## BaCaB2O5 [C2]
r2SCAN results
⟨d⟩ from the Ca site to its 4 NNs: 2.258 Å

## gittinsite (CaZrSi2O7)
r2SCAN results
⟨d⟩ from the Ca site to its 4 NNs: 2.282 Å

## Cu2CaSnSe3S [Cm]
r2SCAN results
⟨d⟩ from the Ca site to its 4 NNs: 2.811 Å